Calculated properties

| Formula | System | Method | Remark | Result |
|---|---|---|---|---|
| amorphous In-Ga-Zn oxide (In:Ga:Zn = 2:3:1) | O atom (bonded to 1 In, 1 Ga and 1 Zn at 1.85 to 2.09 Å), defect-free, quenched sample 3 | HSE06 on r2SCAN geometries | such values missed their lab check; a learned potential made the glass | ¹⁷O C_Q 4.83 MHz |
| amorphous 10:1:1 indium-gallium-zinc oxide | O atom (bonded to 2 In and 1 Zn; 3.59 Å from the defect) at an O vacancy with one H 2.3 Å away (charge -1; as H on metal; the missing O was bonded to 3 In; the metals nearest to the vacant site are In at 1.5 Å, In at 1.9 Å, In at 2.3 Å, In at 3.1 Å and In at 3.5 Å) | r²SCAN | such values missed their lab check; a learned potential made the glass; it may ionize in a larger cell; metals trap two of the electrons, and in HSE06 such forms are almost never as stable as charge +1 | ¹⁷O C_Q 4.02 MHz; asymmetry parameter η of the electric field gradient tensor 0.70 |
| amorphous 1:3:2 indium-gallium-zinc oxide | O atom (bonded to 1 In, 1 Ga and 2 Zn at 1.86 to 2.20 Å), defect-free, melt-quenched sample 6 | HSE06 on r2SCAN geometries | such values missed their lab check; a learned potential made the glass | ¹⁷O C_Q 4.50 MHz |
| amorphous In2O3 | O atom (bonded to 4 In; 3.71 Å from the defect) at an O vacancy holding one H (charge -1; as H on metal; the missing O was bonded to 3 In; nearest metals In at 1.7 Å, In at 1.9 Å, In at 2.2 Å, In at 3.3 Å and In at 3.7 Å) | HSE06 on r2SCAN geometries | such values missed their lab check; a learned potential made the glass; the structure isn't a minimum in HSE06; it may ionize in a larger cell; metals trap two of the electrons, and in HSE06 such forms are almost never as stable as charge +1 | ¹⁷O C_Q 2.71 MHz |
| amorphous 1:4:1 indium-gallium-zinc oxide | O atom (bonded to 2 In and 2 Ga; to 1 In and 2 Ga without the defect; 3.08 Å from the defect) at interstitial H (charge +1; as a hydroxyl; nearest metals Ga at 2.4 Å, In at 2.8 Å, Ga at 2.8 Å, Ga at 3.0 Å and In at 3.1 Å) | r²SCAN | such values missed their lab check; a learned potential made the glass | ¹⁷O C_Q 2.39 MHz; asymmetry parameter η of the electric field gradient tensor 0.78 |
| a-InGaZnO₄ | O atom (bonded to 2 In and 1 Ga; 2.69 Å from the defect) at an O vacancy with one H 4.0 Å away (charge -1; as H on metal; the missing O was bonded to 1 In, 1 Ga and 1 Zn; the metals nearest to the vacant site are Ga at 1.4 Å, In at 1.7 Å, Zn at 2.2 Å, Zn at 3.3 Å and In at 3.5 Å) | r²SCAN | such values missed their lab check; a learned potential made the glass; metals trap two of the electrons, and in HSE06 such forms are almost never as stable as charge +1; the sign means little, as η is near 1 | ¹⁷O C_Q 4.70 MHz; asymmetry parameter η of the electric field gradient tensor 0.91 |
| In-Zn-O in the amorphous phase (In:Zn at. ratio 2:1) | O atom (bonded to 3 In and 1 Zn; 3.62 Å from the defect) at an O vacancy (charge 0; the missing O was bonded to 3 In; nearest metals In at 1.9 Å, In at 2.0 Å, In at 2.5 Å, Zn at 3.0 Å and Zn at 3.1 Å) | LAK on r2SCAN geometries | such values missed their lab check; a learned potential made the glass | ¹⁷O C_Q 3.45 MHz |
| amorphous In-Ga-Zn oxide (In:Ga:Zn = 1:1:2) | O atom (bonded to 2 In and 2 Zn; 3.72 Å from the defect) at an O vacancy (charge 0; the missing O was bonded to 1 Ga and 2 Zn; nearest metals Zn at 1.6 Å, Ga at 1.6 Å, Zn at 2.1 Å, Zn at 3.3 Å and Ga at 3.3 Å) | LAK on r2SCAN geometries | such values missed their lab check; a learned potential made the glass; includes a lasting rearrangement of the glass | ¹⁷O C_Q -2.92 MHz |